DFT results

(101)-oriented alpha-cristobalite SiO2 with a silanol number of 4.9 OH/nm2 (all single silanols), reaction O-H* + Si(OMe)4 + H2O → O-Si(OMe)3* + MeOH + H2O (first ligand exchange), cell area 1.63 nm² by r²SCAN+rVV10 (remark: the saddle covers only part of the step) -> lower bound on the magnitude of the TS imaginary frequency 756 cm-1